Computed values

[r2SCAN+U] Fe4V3O12 (R-3, no. 148): largest atomic moment = 3.87 μB, magnetisation = 0.00 T, lead of parallel spins over the best other order = -66.3 meV per magnetic atom
[r²SCAN] Nb4Ge3 (I222, no. 23): volume = 17.1 Å³ per atom